## orthorhombic Ca$_{2}$GeS$_{4}$ in Pnma
an optimally tuned hybrid with spin-orbit coupling results
calculated band gap E$_{g}$: 4.60 eV

## Ag2TcCl6 in R-3
HSE results
calculated band gap E$_{g}$: 2.62 eV

## cubic ordered Hg$_{0.25}$Cd$_{0.75}$Se in P$\bar{4}$3m
r2SCAN+rVV10 results
calculated band gap E$_{g}$: 0.56 eV

## NaAlTi3O8 in Cm
r²SCAN results
calculated band gap E$_{g}$: 3.06 eV

## monoclinic NdTa$_{3}$O$_{9}$ in P2$_{1}$/m
r²SCAN results
remark: 4f levels left out
calculated band gap E$_{g}$: 3.79 eV

## orthorhombic In$_{5}$As$_{3}$S$_{3}$ in Pmm2
evGW0 results
calculated band gap E$_{g}$: 1.23 eV

## monoclinic hafnium triselenide in P2$_{1}$/m
HSE06+D3 results
calculated band gap E$_{g}$: 0.64 eV
expt.: optical gap = 1.02 eV (ZrSe3 type, diffuse reflectance spectroscopy)

## monoclinic Al$_{2}$TeS$_{2}$ in Cc
HSE results
calculated band gap E$_{g}$: 2.37 eV

## tetragonal Co$_{2}$ZnSi in P4/mmm
r²SCAN results
calculated band gap E$_{g}$: 0.00 eV

## monoclinic SrGa$_{4}$O$_{7}$ in C2/c
HSE results
calculated band gap E$_{g}$: 4.36 eV

## orthorhombic Ba$_{2}$Zn$_{5}$Ge$_{3}$ in Ibam
r²SCAN results
calculated band gap E$_{g}$: 0.00 eV

## tetragonal Ge1 Li2 S4 Zn1 in I-4, no. 82
HSE results
calculated band gap E$_{g}$: 3.92 eV
expt.: Ge1 Li2 S4 Zn1 (β, monoclinic, Pc): band gap = 3.49 eV

## hexagonal Sc$_{3}$AlB$_{4}$ in P$\bar{6}$m2
r²SCAN results
calculated band gap E$_{g}$: 0.00 eV

## monoclinic Cd$_{2}$Zn$_{2}$TeSe$_{3}$ in C2
HSEsol results
calculated band gap E$_{g}$: 1.68 eV

## rhombohedral ZnGaPS in R3m
r2SCANh results
calculated band gap E$_{g}$: 2.63 eV

## Mg2CdN2 in I4/mmm
r²SCAN results
calculated band gap E$_{g}$: 0.00 eV